Calculated properties

r²SCAN (VASP, relaxed) run on P-on-Si defect in atomic layer 4 (site 1, next to 4 Si atoms) of the Si/amorphous Ti0.33Si0.67 junction, sample 1 finished: segregation energy ΔE_seg vs. bulk = -0.48 eV, electron barrier height shift = -0.767 eV, dopant-induced volume change = -1.08 Å^3
HSE run on Zn diffusing via the O-Si⁴⁺-O path in amorphous SiO2 at a strain of +4.0% (model A, site 80, Si-O-Si bond angles of 138° and 171°) finished: formation energy (reference: atom in c-Si) = 1.21 eV, ΔE of the hop = 0.202 eV
PET-MAD (a learned potential, unrelaxed) run on boron dopant replacing germanium at site 6 of plane 1, next to 1 Ti, 1 Ge and 2 Si atoms, in an amorphous Ti0.50(Si,Ge)0.50 contact to Si0.5Ge0.5 (wide sample 6) finished: segregation energy ΔE_seg vs. bulk = 0.432 eV
r²SCAN run on a Σ11(113) grain boundary in Rh with C in hole 1 finished: E_seg per defect = -0.0937 eV, GB energy = 0.376 J m⁻², GB excess volume = 0.526 angstrom, specific GB resistivity γ = 0.4242 fΩ m²
a tunnelling model on HSE06 + SOC run on P_Ge on the film side of the a-Ti0.50(Si,Ge)0.50/Si0.5Ge0.5 contact (sample 4, site 3, neighbors: 4 Ti + 2 Ge + 1 Si) finished: log10(contact resistivity in ohm-cm²) = -8.89
HSE06 + SOC run on S substituting for Si on the film side of the interface between Si and amorphous Ti0.50Si0.50 (sample 18, site 2, 4-fold coordinated by Si) finished: segregation energy ΔE_seg vs. bulk = -1.35 eV, electron barrier height shift = -0.854 eV
r²SCAN (VASP) run on O_ads on Cu(111) covered with one monolayer of Ni (strain = +7.5%) finished: O adsorption energy at 1/4 ML coverage = -3.25 eV, O adsorption energy (θ = 1/4 → 1/2 ML) = -2.70 eV, work function change at 1/4 ML = 0.54 eV, O–surface stretching frequency at 1/4 ML = 394 cm^-1
r²SCAN (VASP) run on O_ads on Au(111) covered with one monolayer of Li (strain = +2%) finished: O adsorption energy at 1/4 ML coverage = -4.64 eV, O adsorption energy (θ = 1/4 → 1/2 ML) = -3.50 eV, differential adsorption energy of oxygen on going from 1/2 to 1 monolayer = 0.359 eV, work function change at 1/4 ML = 0.0089 eV, O–surface stretching frequency at 1/4 ML = 186 cm^-1
PET-MAD (a learned potential, unrelaxed) run on Al for Si in the film (site 3, with 5 Ti and 2 Si as neighbours) at a contact of amorphous Ti0.33Si0.67 on Si, sample 1 finished: segregation energy ΔE_seg vs. bulk = -0.565 eV
MP2 (PySCF) run on H3Si–OSi(OH)3 finished: silicon–oxygen bond dissociation energy (BDE) = 5.968 eV, reaction energy ΔE with a single F atom = -0.675 eV, energy of reaction with the CF radical = -1.290 eV
HSE06 (VASP, unrelaxed, k points: 2) run on sample 4 of Si0.5Ge0.5 contacted by amorphous Ti0.33(Si,Ge)0.67 with the Si atom at site 2 of plane 3 (adjacent to 1 Ge and 3 Si) replaced by Ga finished: segregation energy ΔE_seg vs. bulk = -0.687 eV, electron barrier height shift = 0.591 eV
PET-MAD (a learned potential) run on Σ17(410) grain boundary in Ir, second form, with Cl in hole 1 and S for its roomy atom finished: E_seg per defect = -2.75 eV, GB excess volume = 1.56 angstrom
PET-MAD (a learned potential) run on B hopping along Si²⁺-O-Si⁴⁺ at a Si(001)/SiO2 interface, model A (across 27: Si-O-Si 161°) at -2.0% strain with charge +1 finished: energy of formation relative to the atom in the silicon crystal and an identically charged host = 3.21 eV, migration energy barrier = 0.793 eV
LDA (SIESTA, on a learned potential's structure, single-ζ) run on a Σ5 twist (100) grain boundary in Cu with S for its roomy atom and its tight atom taken out finished: specific GB resistivity γ = 0.7041 fΩ m²
PET-MAD (a learned potential, unrelaxed) run on As substituting for Si on the film side of the interface between Si and amorphous Ti0.50Si0.50 (sample 11, site 1, coordinated by 6 Ti and 2 Si) finished: segregation energy ΔE_seg vs. bulk = 0.0628 eV
HSE run on O hopping along Si³⁺-S(for O)-Ge(for Si⁴⁺) at a Si(001)/SiO2 interface, model A (across 2: Si-O-Si 124°) at -3.0% strain finished: formation energy (reference: atom in c-Si) = 1.87 eV, migration energy barrier = 1.40 eV
PET-MAD (a learned potential, unrelaxed) run on in-film Se-on-Si substitution with 5 Ti and 3 Si neighbours at the a-Ti0.50Si0.50-on-Si contact (site 14, wide sample 5) finished: segregation energy ΔE_seg vs. bulk = -1.15 eV
PET-MAD (a learned potential) run on Σ5(310) CSL boundary in W decorated with H at interstice no. 1 finished: E_seg per defect = -1.05 eV, GB excess volume = 0.393 angstrom
r²SCAN (VASP, relaxed) run on B-on-Si defect in atomic layer 2 (site 2, next to 4 Si atoms) of the Si/amorphous Ni0.50Si0.50 junction, sample 4 finished: segregation energy ΔE_seg vs. bulk = -0.0854 eV, electron barrier height shift = 0.278 eV, dopant-induced volume change = -11.9 Å^3
HSE06 (our DFT code, unrelaxed) run on P-on-Si defect in atomic layer 4 (site 1, next to 4 Si atoms) of the Si/amorphous Co0.50Si0.50 junction, sample 2 finished: segregation energy ΔE_seg vs. bulk = -0.838 eV, electron barrier height shift = -1.22 eV
r²SCAN (VASP, four layers) run on oxygen on Nb(110) finished: O adsorption energy at 1/4 ML coverage = -4.99 eV, O adsorption energy (θ = 1/4 → 1/2 ML) = -4.79 eV, differential adsorption energy of oxygen on going from 1/2 to 1 monolayer = -4.04 eV, work function change at 1/4 ML = -0.17 eV, O–surface stretching frequency at 1/4 ML = 476 cm^-1
PET-MAD (a learned potential) run on a Σ3(111) grain boundary in Mo with C in hole 1 and S in hole 3 and its roomy atom taken out finished: E_seg per defect = -1.71 eV, GB energy = -0.514 J m⁻², GB excess volume = 1.10 angstrom
PET-MAD (a learned potential) run on P hopping along O-Si⁴⁺-O at a Si(111)/SiO2 interface, model A (around 20: Si-O-Si 140° and 120°) at -3.1% strain finished: ΔE of the hop = 0.340 eV, migration energy barrier = 2.22 eV
PET-MAD (a learned potential) run on Pb jump along Si(1+)-Si(1+)-O at the SiO2/Si(111) interface (model A, entry 16: Si-Si distance 2.30 Å, Si-O-Si angle 135°) finished: ΔE of the hop = -0.397 eV, migration energy barrier = 3.44 eV